First-principles data

hexagonal AuLuSi [P6_3mc], non-spin-polarized by DFT-r2SCAN -> calculated band gap 0.0 eV
tetragonal KLaO4 [I-42d] by DFT-r2SCAN -> density 3.93 g/cm³, energy above competing phases 101 meV/atom, cohesive energy 4.63 eV/atom